Computed values

A loss peak (mostly the O-H stretch of hydrogen-bonded OH bonded to Ge; the higher in wavenumber of 2 such) in the infrared difference spectrum (after less before, reacting groups only, field normal to the surface, 20 cm-1 line width) of the step Ge-O-H* + HfCl4 → Ge-O-HfCl3* + HCl (earlier: GeCl4 binds at O-H and loses Cl as HCl, then H2O replaces the grafted group's Cl with OH, releasing HCl (three times)) on (101) surface of α-cristobalite SiO₂ with 4.9 Q³ silanols/nm² (1.6 nm² per periodic cell) was studied in r2SCAN+rVV10 (remark: not checked against measurements; the product may have lower forms), where its IR int. loss (normalized per cell, height-matched single line) equals 21 km/mol.